First-principles data

crystal & theory & r$_{min}$(Pt–C), leaving ligand, reactant [Å] & maximum Pt–C bond distance to the dissociating ligand in the undissociated reactant [Å] & total Mayer-Wiberg bond order to the leaving ligand & Bader fragment charge of the leaving ligand before dissociation [e] & D$_{e}$ (frozen fragment geometries) [kJ mol⁻¹] \\
\hline
the gas-phase reaction Pt(iPrCp)2 → Pt(iPrCp) + iPrCp & PBE0-D3(BJ) & 2.098 & 2.795 & 1.16 & -0.13 & 404 \\